Simulation summary

crystal & symmetry & case & theory & result & experimental value \\
\hline
rock-salt LaTe & Fm-3m & -1.5% biaxial strain in the (110) plane & DFT (PBEsol) & density of states N(E) averaged over approximately EF ± 0.2 eV 0.655 states/eV per atom; ⟨vF⟩ 6.657 10⁵ m/s; E(ε) − E(0) 4.524 meV per atom; avg. in-plane stress (+ = tension) -1.531 GPa & - \\
ordered In0.5Ga0.5As & P3m1 & - & PBEsol0 & calculated bandgap 0.00 eV & In0.5Ga0.5As (alloy): band gap 0.8 eV (polycrystal, 100 K, direct, n = 5e16 to 2.5e18 cm-3, photoconductivity) \\